First-principles data

We ran DFT (r2SCAN) on Ca4RhAu in P4/mmm and found that its absorptive part of the interband relative permittivity at 0.5 eV is 22, its absorptive part of the interband relative permittivity at 0.75 eV is 28, its absorptive part of the interband relative permittivity at 1 eV is 31, its absorptive part of the interband relative permittivity at 1.25 eV is 31, its absorptive part of the interband relative permittivity at 1.5 eV is 27 and its absorptive part of the interband relative permittivity at 2 eV is 14. We ran hybrid DFT (HSE06) on Al₂Ni₂Se₅ in P3̄m1, no. 164 and found that its calculated minimum vertical gap between the valence and conduction bands is 2.16 eV.